[DD-r²SCAN] fluorite CaF2, complex formed by sodium at the calcium position and sodium at the calcium position (Na_Ca–Na_Ca), most favourable atomic arrangement for each defect charge (remark: the spin is unsure; not checked against measurements): trace of the relaxation volume tensor for q = +1, EF at the VBM = 6.2 Å^3, Ω_rel for q = +1 with EF at the conduction-band minimum = 17.5 Å^3
[r²SCAN with a full core hole] amorphous InGaZnO4 (cooled at 3 K/ps), O atom (neighbours Zn at 1.96 Å (which has 5 O), Zn at 1.99 Å (4 O), Zn at 2.00 Å (4 O), In at 2.21 Å (6 O)), defect-free, quenched sample 6, 1 eV broadening, energy scale calibrated to ZnO's measured peak (remark: not checked against measurements; a learned potential made the glass): σ_peak (O K-edge absorption, 1st of 3 peaks) = 1.01 Mb, O K-edge XAS intensity at the top of peak 2 of 3 (as a cross section) = 0.76 Mb, photoabsorption cross-section σ at the 3rd of 3 O K-edge peaks = 0.80 Mb
[r²SCAN] CuAl2 (I4/mcm), free-standing 1.12 nm thick (101) film, 18 atomic layers, both faces Al-terminated and cut 0.34 Å above the next Cu layer, with 4.3 O atoms/nm² adsorbed in an ordered layer on the top face, 300 K, current along [1-1-1] (remark: not checked against measurements): width-normalized ballistic conductance = 6.71 G₀/nm, ballistic conductance per unit cross-sectional area = 0.463 ×10¹⁵ S/m², specific ballistic conductance (G/A) divided by its bulk value = 0.485, conductivity relative to bulk at the same constant relaxation time = 0.257
[LAK on r²SCAN geometries] a-In-Ga-O (cation ratio In:Ga = 1:1), Ga atom (bonded to 5 O; 3.61 Å from the defect) at interstitial H (charge +1; as a hydroxyl; nearest metals Ga at 2.5 Å, In at 2.7 Å, In at 2.7 Å, Ga at 2.8 Å and In at 3.1 Å) (remark: such values missed their lab check; a learned potential made the glass; the sign means little, as η is near 1): ⁷¹Ga QCC (C_Q) = -14.2 MHz
[r²SCAN] orthorhombic ZrSi2 (No. 63), isolated 3.22 nm thick (010) slab, 21-atomic-layer slab, both surfaces Si-terminated, unrelaxed spacing of 2.14 Å to the subsurface Zr layer, T = 300 K, transport along [001] (remark: not checked against measurements): ballistic electrical conductance per unit width with a rigid -0.2 eV shift of the Fermi level = 17.3 G₀/nm, ballistic electrical conductance per unit width with a rigid -0.1 eV shift of the Fermi level = 17.0 G₀/nm, ballistic electrical conductance per unit width with a rigid +0.1 eV shift of the Fermi level = 16.9 G₀/nm, ballistic electrical conductance per unit width with a rigid +0.2 eV shift of the Fermi level = 17.4 G₀/nm
[r²SCAN] Si self-diffusion along the Σ9 (114)[1-10] symmetric tilt grain boundary in diamond-cubic Si, charge state of the defect: 0 (remark: not checked against measurements; not relaxed in its magnetic state): activation energy in the easiest direction minus the bulk value = -1.58 eV
[r²SCAN-D4//ωB97X-D3(BJ)] gaseous Mo(CH3)3Cl (remark: the singlet is spin-contaminated, so the true gap may be twice this): singlet–triplet gap (ES − ET) = 51.0 kJ/mol
[r²SCAN+rVV10] 1T-HfS2 (No. 164), copper at the hafnium position (Cu_Hf) (remark: this charge state isn't settled): Bader charge on Cu for defect charge state q = -1 = 0.85 e
[ωB97X-D3(BJ)] gas-phase conversion of Sc(CH3O)2Br to Sc(CH3O)3 via protonolysis by CH3OH with release of HBr: r(Sc–O) for the bond formed in the first product = 1.88 angstrom, Mayer bond order (MBO) of the newly formed Sc–O bond in the first product = 0.87, net atomic charge of Sc in the first product by Hirshfeld partitioning = 0.84 e, distance between the newly bonded H and Br atoms in the second product = 1.42 angstrom, second-product Mayer bond order for the newly created H–Br bond = 0.99
[r²SCAN ΔSCF on HSE06 geometries] Si4O5N2 on (001)-oriented Si, O atom (bonded to 2 Si at 1.62 to 1.65 Å with an angle of 168°; 4.4 Å from the defect's centre; 0.5 Å into the amorphous Si4O5N2 from the interface) at an O vacancy with added H (charge 0; spin moment 1 μB; 0.3 Å into the amorphous Si4O5N2 from the interface) in a stack (remark: atoms' shifts narrowly missed their lab check; one small model of the interface; the mean of any spin-split line): change in the same atom's O 1s binding energy on introducing the defect = -0.03 eV
[r²SCAN+rVV10] clean Ge(001)-(2×1), reaction GeH3C4H9(g) → GeH2C4H9* + H* (dissociative adsorption) at neighbouring atoms of two dimers in one row (bare Ge and bare Ge), in-plane supercell area 2.56 nm²: d(Ge–Ge) at the TS (bond formed) = 2.97 angstrom, R(H-Ge) in the transition-state geometry, new bond = 1.76 angstrom, transition-state interatomic distance of the Ge–H bond broken in the reaction = 1.82 angstrom, minimum possible magnitude of the imaginary frequency at the saddle point = 292 cm-1
[r²SCAN] a-Ga-Zn-O (cation ratio Ga:Zn = 2:1), Ga atom (bonded to 4 O at 1.83 to 1.87 Å) (the 2nd highest in coupling of 3 such), pristine, quenched model 4 (remark: such values missed their lab check; a learned potential made the glass): ⁷¹Ga QCC (C_Q) = 11.2 MHz, asymmetry ηQ of the quadrupole coupling tensor = 0.50
[r²SCAN ΔSCF] baddeleyite (ZrO2), complex formed by hafnium at the zirconium position and an interstitial fluorine atom (Hf_Zr–F_i), charge -1, atom: F with 3 Zr at 2.18 to 2.44 Å and 6 O at 2.28 to 2.63 Å, part of the defect (remark: such values missed their lab check, which had only other elements): ΔEB(F 1s) relative to F_O (q = +1) = -1.94 eV, F 1s BE shift due to initial-state effects, relative to the F-on-O defect at q = +1 = -1.75 eV, final-state contribution to the F 1s core-level shift relative to F on the O site in charge state +1 = -0.19 eV
[rev-vdW-DF2] elementary step CH3OH* → CH3O* + H* on CO-covered Rh(211) with 9.4 preadsorbed CO per nm², slab cell with a surface area of 1.07 nm² (remark: this method missed its lab check on clean surfaces' barriers; the layer rearranges into a higher form than its reference, and a lower one may exist): activation energy from the adsorbed reactant = 0.89 eV, reverse activation barrier from the separately adsorbed products = 0.65 eV, TS energy shift, covered minus clean surface, gas-referenced = 0.44 eV
[r²SCAN ΔSCF on r²SCAN+rVV10 geometries] α-cristobalite SiO2(101) slab with single (Q3) silanols at a coverage of 4.9 nm⁻², C atom (in a molecule with no bond to the surface; bonded to 3 H and Si) of intact adsorbed SiHMe(OEt)2, 0.61 nm⁻² coverage (remark: its lab check passed, but had no case like this): C 1s BE (vs. E_vac of the adsorbate-free surface, one-point calibration to experiment) = 290.18 eV
[PW6B95-D3(BJ)//ωB97X-D3(BJ)] reactant complex of the gas-phase protolysis Rh(C2H4)2Cp + HBr → Rh(C2H4)2Br + CpH, spin multiplicity 1 (remark: not checked against measurements): enthalpy change from the free reactants at 298 K = -28.8 kJ/mol
[r²SCAN] interstitial O near the interface of SiO2 on Si3N4, 1.5 Å into the amorphous Si3N4 from interface 2, bonded to 3 Si at charge +2, bonded to 2 Si at charge -2 (remark: one site in one model; shallow levels aren't counted; the defect moves or rebonds away from this site; its depth differs with its charge): stable charge state at the VBM of amorphous Si3N4 = 0.00 e, q at EF = E_CBM of amorphous Si3N4 = -2 e
[PBEsol] zinc-blende AlAs, V_Al-mediated Ga_Al diffusion, path: the lowest for long-range travel, charge -3 (remark: a rival form or path lies close; not checked against measurements): minimum eigenvalue of ΔPij = Pij(saddle) − ⟨Pij(ground state)⟩, averaged over orientations, P being the elastic dipole tensor (positive for expansion) = -2.7 eV, second-largest eigenvalue of the migration dipole tensor P_sad − ⟨Pgs⟩, ground state averaged over its orientations, positive sign for dilation = -0.9 eV, largest principal value of the saddle-point elastic dipole tensor relative to the orientationally averaged ground-state dipole tensor (positive for lattice expansion) = 3.9 eV
[LC-ωPBE-D3(BJ)/SMD//B3LYP-D4 with no outer waters] the aqueous conversion of [TiO(C2H4O2)(OH)2]²⁻ (distorted square pyramidal, singlet, ligand bound by 2 alcohol O) to [TiO(C2H5O2)(OH)3]²⁻ (square pyramidal, singlet, ligand bound by 1 alcohol O, protonated at alcohol O), balanced by liquid water; ligand, in any protonation state: ethylene glycol (remark: not checked against measurements): ΔG° at 25 °C = 12.5 kJ/mol
[r²SCAN+rVV10] H/diamond(111) (one H on each outermost C), band of the rock of CH3 bonded to N (the 2nd highest in wavenumber of 4 such; 3 modes per cell) at the reacting site after the step C-H* + Hf(NMe2)4 → C-Hf(NMe2)3* + HNMe2, 0.9 nm² per periodic cell (remark: the product may have lower forms): harmonic vibrational frequency (intensity-weighted average) = 1143 cm-1, ω_harm (D in place of H) = 921 cm-1
[r²SCAN+rVV10] trimethylchlorosilane adsorbed on clean ZrN(100), coverage 0.73 per nm², reacted: split into SiC3H9 (on Zr) and Cl (on Zr), 1 Si-Cl bond opened (remark: this method missed its lab check; other products may be lower): reactive adsorption energy from the gas (negative if exothermic) = -2.19 eV
[r²SCAN+rVV10] unsupported 7-cation-layer slab model of the (0001) surface of α-Al2O3 (corundum, R-3c), indexing cell 4.8 × 4.8 × 13.0 Å, 2×2 surface supercell, bare faces, 1 In-for-Al substitution per 78 Å² cell, centrally placed dopants (remark: not checked against measurements): average ECN of In = 5.7, ⟨d_bond⟩ of In = 2.072 angstrom, average Bader effective charge of In = 1.97 e, mean change of the bond vectors well away from the dopants = 0.01 angstrom
[r²SCAN+rVV10] 5-atom Co cluster on the bare GaN(10-10) surface, minimum-energy configuration found, non-reacted with the surface (remark: this method missed its lab check; the intact adatom is only metastable; its magnetic state differs between methods): average adatom–adatom binding energy per atom of the cluster, isolated-adatom reference (positive = attractive) = 0.74 eV, detachment energy of one atom to an isolated adatom = 1.16 eV
[G0W0@ωB97X-D3(BJ)//ωB97X-D3(BJ)] gaseous HfCl3(NiPr2), name: trichloro(diisopropylamido)hafnium (remark: not checked against measurements): binding energy of occupied level 13, counted from the highest, with levels of like energy grouped = 14.6 eV, binding energy of occupied level 14, counted from the highest, with levels of like energy grouped = 14.9 eV, binding energy of occupied level 15, counted from the highest, with levels of like energy grouped = 15.3 eV, binding energy of occupied level 16, counted from the highest, with levels of like energy grouped = 16.1 eV, binding energy of occupied level 17, counted from the highest, with levels of like energy grouped = 17.0 eV, binding energy of occupied level 18, counted from the highest, with levels of like energy grouped = 18.6 eV